Simulation summary

HISS gives an O vacancy near the interface of SiO2 on Si(111) (4.5 Å into the amorphous SiO2 from interface 1, at a site bonded to 2 Si) (remark: one site in one model; shallow levels aren't counted) a stable charge across the gap of Si of 0.00 e.

HISS gives a regular Hf atom (as a self-trapping site) near the interface of HfO2/SiO2 on Si(001) (0.7 Å into the amorphous SiO2 from interface 2, the first interface of SiO2 with HfO2, at a site bonded to 5 O) (remark: one site in one model; shallow levels aren't counted) a stable charge across the gap of Si of 0.00 e.

HISS predicts that an N dangling bond (backed by two Si) with added Cl near the interface of Si4O5N2 on Si(001) (4.5 Å into the amorphous Si4O5N2 from interface 2) (remark: one site in one model; shallow levels aren't counted; a lower structure may be missing) has a stable charge across the gap of Si of 0.00 e.